Cu2In2Te3S (C2) by HSE → calculated energy band gap 0.95 eV
triclinic CuAg2AsO4 (P1) by DD-r2SCANH with spin-orbit coupling → calculated energy band gap 1.29 eV
Gd11LuAl20O48 (F222) by HSE → calculated energy band gap 6.00 eV
monoclinic TiSrGeO5 (P2_1/c) by HSE → calculated energy band gap 4.59 eV